At the r2SCAN, for its lowest face level, Mg2Pt2SnSi [P21/m] shows a surface energy of 0.82 J/m^2 and a workfunction ϕ of 3.76 eV.